* non-crystalline SiO$_{2}$ bearing 4.1 fluorine atoms per nm², etch step (*O)SiF3 + *Si-F → *O-*Si + SiF4(g) (SiF4 leaving, with a neighbour's F; once the site has reacted with 2 HF), reacting Si initially has nearest neighbors F at 1.56, 1.57 and 1.57 Å and O at 1.60 Å and loses its bond to the one at 1.60 Å, 1.45 nm² cell: r2SCAN+rVV10 (remark: one edge is a state of the slab's back; one patch of a glass that a learned potential made; one site of one small amorphous model; the surface is metastable, as it has a lower form) theoretical thin-slab bandgap (before the etch step, surface states included) 6.56 eV, theoretical HOMO–LUMO gap of the thin slab at the transition state, including surface states 6.06 eV, theoretical post-step slab gap (thin slab, incl. surface states, free of gaseous products) 6.27 eV
* GaN(10$\bar{1}$0) with each surface Ga terminated by one F and each surface N by one H, etch step *GaF + HF(g) → *GaF-F + H (on 1 N) (HF splitting its H-F bond), lateral cell size: 0.99 nm²: HSE06-D3(BJ)//r2SCAN+rVV10 (remark: the saddle covers only a later part of the step) theoretical HOMO–LUMO gap of the thin slab at the transition state, including surface states 3.85 eV
* dimerized Si(100)-(2×1) with one terminal Si-Cl bond per dimer atom, etch step (*Si)2(*SiCl)SiCl → the surface without it + SiCl2(g) (SiCl2 leaving, with its neighbour's Cl; doped with As; As in place of a subsurface Si, two bonds from the site), lateral cell size: 1.18 nm²: HSE06-D3(BJ)//r2SCAN+rVV10 (remark: for the first to leave a perfect terrace; for very heavy doping, and the dopant's effect is uncertain by about 0.1 eV; its electronic state is in doubt; its k-points omit Γ, so the gap may be too wide) theoretical post-step slab gap (thin slab, incl. surface states, free of gaseous products) 0.43 eV, highest occupied energy level of the slab relative to vacuum after the reaction step and removal of any gaseous product -5.59 eV, slab LUMO energy vs. vacuum after reaction, with any gas-phase product removed -5.16 eV
* Ge(111), with one H on each top Ge atom, etch step (*Ge)SiHCl2 + HF(g) → *GeH + SiHCl2F(g) (HF breaking the last Si-Ge back bond), 1.25 nm² cell: HSE06-D3(BJ)//r2SCAN+rVV10 (remark: its k-points omit Γ, so the gap may be too wide) theoretical thin-slab bandgap (before the etch step, surface states included) 1.82 eV, slab HOMO energy vs. vacuum before the reaction step -5.11 eV, pre-reaction lowest unoccupied energy level of the slab with respect to vacuum -3.29 eV, theoretical HOMO–LUMO gap of the thin slab at the transition state, including surface states 1.83 eV, theoretical post-step slab gap (thin slab, incl. surface states, free of gaseous products) 1.82 eV, highest occupied energy level of the slab relative to vacuum after the reaction step and removal of any gaseous product -4.87 eV
* β-Si3N4(0001) with 6.0 NH2 and 6.0 NH per nm², etch step (*N)2SiF2 + PF3(g) → (*N)SiF3 + *N(PF2) (PF3 breaking the Si-N back bond; once the site has reacted with 1 HF; the site also has a dative bond to *NH2), 1.50 nm² cell: HSE06-D3(BJ)//r2SCAN+rVV10 theoretical thin-slab bandgap (before the etch step, surface states included) 4.39 eV, slab HOMO energy vs. vacuum before the reaction step -5.19 eV, pre-reaction lowest unoccupied energy level of the slab with respect to vacuum -0.80 eV
* hydroxylated m-HfO$_{2}$($\bar{1}$11) slab carrying 2.3 terminal OH, 2.3 bridging OH and 2.3 H$_{2}$O per square nanometre, reaction O-H* + HfCl4 → O-HfCl3* + HCl (first ligand exchange), computational cell spanning 1.31 nm^2: r2SCAN+rVV10 (remark: other bonds change too) theoretical E$_{LUMO}$ − E$_{HOMO}$ of the thin slab after the step (surface states counted, any volatile product removed) 4.66 eV
* clean GaP(110), reaction Ga(C2H5)3(g) → Ga(C2H5)2* + C2H5* (dissociative adsorption; Ga(C2H5)2 goes to the P atom and C2H5 to the Ga atom) at two bonded surface atoms (bare Ga and bare P), 1.25 nm² cell: r2SCAN+rVV10 (remark: its k-points omit Γ, so the gap may be too wide) theoretical electronic gap of the thin slab model with its surface states prior to the reaction step 1.87 eV, theoretical thin-slab band gap including surface states with the products adsorbed 1.90 eV
* AlN(10-10), with one F on each top Al and one H on each top N, etch step *Al + *NH + HF(g) + HF(g) → *Al-F + *NH-H + HF(g) (HF splitting its H-F bond over Al and NH, with a second HF as the proton's relay), 0.93 nm² cell: HSE06-D3(BJ)//r2SCAN+rVV10 theoretical thin-slab bandgap (before the etch step, surface states included) 6.05 eV, slab HOMO energy vs. vacuum before the reaction step -9.18 eV, pre-reaction lowest unoccupied energy level of the slab with respect to vacuum -3.14 eV
* (100)-oriented Si$_{0.5}$Ge$_{0.5}$ with a 2×1 surface whose dimer atoms each carry one Cl, etch step (*Si)2(*SiCl)GeCl + H(g) → (*Si)(*SiCl)GeHCl + *Si• (H• breaking the Ge-Si back bond, from the Ge side), before the step the site Ge has bonds of 2.16 (to Cl) and 2.40, 2.41 and 2.46 Å (to Si), of which the 2.41 Å one breaks, 1.22 nm² slab cell: HSE06-D3(BJ)//r2SCAN+rVV10 (remark: its k-points omit Γ, so the gap may be too wide; one random arrangement of the alloy) theoretical thin-slab bandgap (before the etch step, surface states included) 1.89 eV, slab HOMO energy vs. vacuum before the reaction step -6.59 eV, pre-reaction lowest unoccupied energy level of the slab with respect to vacuum -4.69 eV, theoretical band gap of the thin slab with adsorbed products, including surface states 1.12 eV
* hydroxylated m-ZrO$_{2}$(001), bridging OH 7.5 nm⁻², etch step *Zr + *OH + HF(g) + H2O(g) → *Zr-F + H2O(g) + H2O(g) (HF turning OH into H2O, with H2O as the proton's relay), lateral cell size: 1.07 nm²: r2SCAN+rVV10 theoretical thin-slab bandgap (before the etch step, surface states included) 4.39 eV, theoretical HOMO–LUMO gap of the thin slab at the transition state, including surface states 4.37 eV, theoretical post-step slab gap (thin slab, incl. surface states, free of gaseous products) 4.29 eV
* bare α-Al2O3(0001), reaction WCl5 → WCl4* + Cl* (dissociative adsorption), computational cell spanning 1.37 nm^2: r2SCAN+rVV10 theoretical electronic gap of the thin slab model with its surface states prior to the reaction step 5.36 eV, theoretical HOMO–LUMO gap of the thin slab at the TS (including surface states) 1.49 eV, theoretical thin-slab band gap including surface states with the products adsorbed 0.99 eV